## tungsten semicarbide (No. 162), Mn dissolved, element-rich limits at μi = μi(pure element) or where a vacancy formation energy reaches zero, other compounds neglected
PBEsol on r2SCAN geometries results
remark: the same calculation in r2SCAN missed its lab check; this route is in doubt
Q (V_W mechanism, equilibrium, W-rich, from the most stable site): 4.34 eV
equilibrium activation energy for diffusion by the W vacancy mechanism, relative to its most stable site (C-rich limit): 4.23 eV

## WSi2 (I4/mmm), dissolved Sc, rich limits set by the pure elements or spontaneous vacancies, ignoring other compounds
r2SCAN meta-GGA results
remark: this method missed its lab check; may not be converged with the cell's size; this route is in doubt
Q (V_W mechanism, equilibrium, W-rich, from the most stable site): 10.32 eV
equilibrium activation energy for diffusion by the W vacancy mechanism, relative to its most stable site (Si-rich limit): 9.05 eV

## tungsten monocarbide (No. 187), Cr dissolved, element-rich limits at μi = μi(pure element) or where a vacancy formation energy reaches zero, other compounds neglected
RPBE on r2SCAN geometries results
remark: the same calculation in r2SCAN missed its lab check
Q (V_W mechanism, equilibrium, W-rich, from the most stable site): 9.67 eV
equilibrium activation energy for diffusion by the W vacancy mechanism, relative to its most stable site (C-rich limit): 9.27 eV